Computed values

rev-vdW-DF2 predicts that Co(iPr-dad) adsorbed on Co/Si-terminated CoSi2(110) (iPr-dad: 1,4-diisopropyl-1,4-diazabutadiene) has a shortest adsorbate-to-substrate Co–Si bond distance of 2.29 Å, a shortest Co_ads–Co_surf distance of 2.59 Å, a shortest adsorbate-to-substrate C–Si bond distance of 2.00 Å, a shortest adsorbate-to-substrate N–Si bond distance of 1.76 Å, a length of the longest C-C bond within the adsorbed species of 1.53 Å and a cobalt–nitrogen bond length in the adsorbate of 1.97 Å.

rev-vdW-DF2 gives CoCp(CO) adsorbed on Co/Si-terminated CoSi(100) (remark: some starts fell apart, so it may be short-lived) a shortest adsorbate-to-substrate Co–Si bond distance of 2.20 Å, a shortest Co_ads–Co_surf distance of 2.51 Å, a shortest adsorbate-to-substrate C–Co bond distance of 1.84 Å, a r_max(Co–C), adsorbate-internal bonds of 2.13 Å, a length of the longest C-C bond within the adsorbed species of 1.45 Å and a carbon–oxygen bond length in the adsorbate of 1.19 Å.